First-principles data

crystal	space group	case	functional	remark	result
Ir3SmB	Pm-3m, cubic	biaxial ε_∥ = +0.75%, (001) plane	PET-OMat-S (machine-learned potential)	-	energy relative to the unstrained cell 2.200 meV/atom; mean in-plane stress, positive in tension 2.988 GPa
NbW2Mo3Co7	R3m	-1.2% biaxial strain in the (0001) plane	PET-OMat-S (machine-learned potential)	-	energy relative to the unstrained cell 5.692 meV/atom; mean in-plane stress, positive in tension -6.063 GPa
TiSi2-type Al2Ru	-	uniaxially strained by +3.6% along [010], zero transverse strain	PET-OMat-S+D3(BJ) (machine-learned potential)	-	energy relative to the unstrained cell 15.71 meV/atom; uniaxial stress, positive in tension 9.722 GPa
Al5Cu3Pt2	P4/mmm, tetragonal	uniaxial [110] strain of +3.6%	EAM (force field)	doubtful: it relaxed to a cell whose proportions differ from the given one's by over 8%	energy relative to the unstrained cell 6.421 meV/atom; uniaxial stress, positive in tension 4.069 GPa
AlGaScN3	P3m1, trigonal	applied [0001]–[11-20] shear of +5.4%	r²SCAN+rVV10	-	energy relative to the unstrained cell 11.56 meV/atom; shear stress 6.941 GPa
Ir3B2	Imma, orthorhombic	uniaxial [001] strain of -1.5%	MACE-MPA-0 (machine-learned potential)	-	energy relative to the unstrained cell 2.816 meV/atom; uniaxial stress, positive in tension -5.009 GPa
Hg7MgS4Se4	P3m1, trigonal	+2.4% biaxial (11-20) strain at constant perpendicular cell length	N12	-	energy relative to the unstrained cell 9.723 meV/atom; mean in-plane stress, positive in tension 2.414 GPa
GaTlSSe	P3m1, trigonal	uniaxial [1-100] strain of +1.5%	rev-vdW-DF2	-	energy relative to the unstrained cell 0.861 meV/atom; uniaxial stress, positive in tension 0.773 GPa
FePt5	C2/m	+2% biaxial strain in the (100) plane	MEAM (force field)	-	energy relative to the unstrained cell 7.756 meV/atom; mean in-plane stress, positive in tension 4.048 GPa
CoVGe	Pnma, orthorhombic	biaxial ε_∥ = -2.4%, (001) plane	MACE-MPA-0 (machine-learned potential)	-	energy relative to the unstrained cell 11.41 meV/atom; mean in-plane stress, positive in tension -5.921 GPa
bcc niobium	-	applied [110]–[001] shear of +5.4%	DFT (r2SCAN)	doubtful: the k-mesh, or the interpolation on it, may be too coarse	energy relative to the unstrained cell 1.848 meV/atom; shear stress 0.636 GPa
gallium (Ga)	R-3m, rhombohedral	biaxial ε_∥ = -2.25%, (0001) plane	DFT-PBEsol	doubtful	energy relative to the unstrained cell 8.373 meV/atom
β-molybdenum monoboride	-	uniaxial [010] strain of +0.8%	PET-MAD-S 1.6 (machine-learned potential)	-	energy relative to the unstrained cell 0.689 meV/atom; uniaxial stress, positive in tension 2.569 GPa
Nb5TaC6	R32, rhombohedral	biaxial ε_∥ = -1.5%, (0001) plane	PET-MAD-S 1.6 (machine-learned potential)	-	energy relative to the unstrained cell 12.62 meV/atom; mean in-plane stress, positive in tension -10.85 GPa
BaTa4C6	P4/mmm	+1% uniaxial strain along [110]	CHGNet 0.3.0 (machine-learned potential)	-	energy relative to the unstrained cell 0.814 meV/atom; uniaxial stress, positive in tension 1.720 GPa
Ge4SiC5	Cm, monoclinic	uniaxially strained by +1.5% along [010], zero transverse strain	DFT (r2SCAN)	-	energy relative to the unstrained cell 1.879 meV/atom; uniaxial stress, positive in tension 3.600 GPa
2H-CuScO2	-	applied [1-100]–[11-20] shear of +2.4%	CHGNet 0.3.0+D3(BJ) (machine-learned potential)	-	energy relative to the unstrained cell 0.987 meV/atom; shear stress 1.064 GPa
Sb2Sc2Se3Te3	R3m, rhombohedral	biaxial ε_∥ = -0.5%, (0001) plane	r²SCAN+D3(BJ)	-	energy relative to the unstrained cell 0.472 meV/atom; mean in-plane stress, positive in tension -0.503 GPa
Ni3CoY2Si4	P-4m2, tetragonal	biaxial ε_∥ = +1.5%, (100) plane	PET-OMat-S (machine-learned potential)	-	energy relative to the unstrained cell 4.700 meV/atom; mean in-plane stress, positive in tension 3.333 GPa
cadmium metastannate (CdSnO3)	R-3c, rhombohedral	biaxial ε_∥ = +1%, (0001) plane	SevenNet-0+D3(BJ) (machine-learned potential)	-	energy relative to the unstrained cell 2.575 meV/atom; mean in-plane stress, positive in tension 3.251 GPa
Ni2Co2Fe	R3m, rhombohedral	+1.5% biaxial (0001) strain at constant perpendicular cell length	MACE-MPA-0 (machine-learned potential)	-	energy relative to the unstrained cell 6.530 meV/atom; mean in-plane stress, positive in tension 5.982 GPa
VNbY2O8	I-4m2, tetragonal	biaxial ε_∥ = -0.5%, (110) plane	PET-OMAD-S (machine-learned potential)	-	energy relative to the unstrained cell 0.386 meV/atom; mean in-plane stress, positive in tension -0.898 GPa
CdZnGe2P2As2	C2, monoclinic	applied [010]–[100] shear of +4.5%	DFT-PBEsol	-	energy relative to the unstrained cell 7.164 meV/atom; shear stress 2.284 GPa
HfZr4CN4	R3m	+1% uniaxial strain along [1-100]	MACE-MPA-0 (machine-learned potential)	-	energy relative to the unstrained cell 1.341 meV/atom; uniaxial stress, positive in tension 3.508 GPa